Q: What does PET-MAD-S 1.6 (machine-learned potential) give for the point defect V_Nb^0 (site 1 of 2) in tetragonal HfTaNb2C4 in P4mm, #99 (32-atom simulation cell, with respect to the elemental phases)?
A: The formation enthalpy is 4.95 eV.

Q: What does DFT (PBE) give for a free-standing 2D crystal of Sb4Se5S?
A: The conduction band minimum below the vacuum level is 4.37 eV.

Q: What does DFT (PBEsol) give for the (001) surface of cubic hafnium oxysulfide in P2_13, #198 (5.7 Å thick film)?
A: The average distance from each atom to its closest neighbor is 2.104 Å and the extent of the slab's atomic coordinates along the surface normal is 4.309 Å.

Q: What does optB88-vdW give for the (100) surface of tetragonal HZO in I-4m2, #119 (8.0 Å thick film)?
A: The calculated lowest direct bandgap is 4.349 eV.

Task: estimate the DFT (PBEsol) result for the point defect Zn_Ni in orthorhombic nickel monosilicide in Pmmn, #59 (sublattice concentration 1/16).
Answer: density of electronic states g(E) within roughly 0.4 eV on either side of the Fermi level 0.329 states/eV per atom

Task: estimate the WC result for the (11-20) surface of CaBe2As2 in P-3m1 (5.8 Å film).
Answer: valence band maximum below the vacuum level 4.21 eV

Task: estimate the DFT (PBEsol) result for the (100) surface of alpha-ThSi2-type lanthanum disilicide in I4_1/amd, #141 (4.3 Å thick film).
Answer: average distance from each atom to its closest neighbor 2.555 Å, extent of the slab's atomic coordinates along the surface normal 2.676 Å and minimum nearest-neighbour distance 2.360 Å

Q: What does DFT (PBE) give for the (11-20) surface of trigonal SiGe3 in P3m1, #156 (6.0 Å layer with hydrogen surface passivation)?
A: The surface energy γ relative to the bulk crystal and gas-phase H2 is 0.285 J/m2.

Q: What does PBE+D3(BJ) give for a sheet of Sb2STe2 in C2/m (2 layers)?
A: The cleavage energy is 0.48 J/m2.

Q: What does HSE06 hybrid DFT give for the (100) surface of orthorhombic InBAlAs3 in Imm2, #44 (3.8 Å thick film)?
A: The calculated lowest direct bandgap is 1.284 eV.

Task: estimate the DFT (PBEsol) result for the (101) surface of tetragonal PtPb4 in P4/nbm, #125 (6.7 Å thick film).
Answer: calculated energy gap 0.00 eV
In experiments on bulk PtPb4 (tetragonal, related to C16, P4/nbm), the band gap is 0 eV (a metal, no gap).

Task: estimate the r2SCAN meta-GGA result for the point defect Ge_Si^0 (site 4 of 5) in monoclinic Ta2W2Ge3Si5 in Pm, #6 (24-atom simulation cell, with respect to the elemental phases).
Answer: formation enthalpy 0.48 eV

Task: estimate the DFT (PBEsol) result for the (110) surface of fluorite-type Al2Cu in Fm-3m, #225 (16.4 Å thick film) (remark: doubtful: it includes the strain energy of another functional's geometry).
Answer: surface energy γ 1.43 J/m2

Q: What does rev-vdW-DF2 give for the point defect V_Nb^0 in orthorhombic HfTaNbC3 in Imm2, #44 (30-atom simulation cell, with respect to the elemental phases) (remark: doubtful: it includes the strain energy of another functional's geometry)?
A: The formation enthalpy is 5.60 eV.

Task: estimate the DFT (PBEsol) result for the (110) surface of cristobalite-like GeSe2 in I-42d (8.1 Å film).
Answer: valence band maximum below the vacuum level 6.04 eV

Task: estimate the rSCAN result for the point defect W_Nb in rhombohedral TaNbC2 in R-3m, #166 (sublattice concentration 1/7).
Answer: density of electronic states g(E) within roughly 0.4 eV on either side of the Fermi level 0.328 states/eV per atom

Task: estimate the PW91 result for the (0001) surface of hcp Tc in P63/mmc (8.8 Å film) (remark: doubtful: it includes the strain energy of another functional's geometry).
Answer: surface energy γ 2.16 J/m2

Q: What does RPBE give for the (11-20) surface of K4ZnAs2 in R-3m (14.2 Å film)?
A: The valence band maximum below the vacuum level is 2.78 eV.

Task: estimate the DFT (PBE) result for the (11-20) surface of rhombohedral germanium telluride (12.7 Å thick film).
Answer: conduction band minimum below the vacuum level 4.10 eV
Measurements on GeTe (R3m) find an electron affinity of 4.2 eV (2e+20 carriers per cm³, from Al-Al2O3-GeTe junction, tunnelling).

Q: What does DFT (PBEsol) give for the point defect C_N in w-boron nitride in P6_3mc, #186 (12.5% C doping)?
A: The a is 2.551 Å, the unit-cell parameter c is 4.249 Å, the average bond length at the dopant site (4 nearest neighbors) is 1.591 Å and the change in cell volume per atom is 1.745 %.

Task: estimate the DFT (PBEsol) result for monoclinic Zn3GaAlN4 in Cc, #9.
Answer: atomic volume 14.1 Å³/atom

Task: estimate the DFT (PBE) result for the (010) surface of monoclinic Sc3InN4 in C2/m, #12 (8.1 Å thick film).
Answer: surface energy γ 2.34 J/m2

Q: What does DFT (PBE) give for delta-TiH2 in Fm-3m?
A: The density of electronic states g(E) within roughly 0.2 eV on either side of the Fermi level is 0.584 states/eV per atom and the mean carrier speed at the Fermi energy is 1.895 10⁵ m/s.

Q: What does DFT (PBEsol) give for a (100)-oriented slab of titanium monosilicide (t ≈ 10 Å, outermost Si atoms replaced with C)?
A: The average distance from each atom to its closest neighbor is 2.228 Å, the vertical distance between the top and bottom atoms is 7.780 Å and the substituent–host NN distance in the slab is 2.053 Å.